DFT results

Calculations on an O vacancy with added H near the interface of amorphous SiO₂ on monolayer MoS₂ (d_int = 1.8 Å (in a-SiO₂, from interface #1)) with r²SCAN+rVV10 (remark: one site in one model; not checked against measurements) yield a binding energy (positive if bound) relative to interstitial H 5.1 Å into the amorphous SiO2 (Fermi level at mid-gap of monolayer MoS2) of 1.34 eV.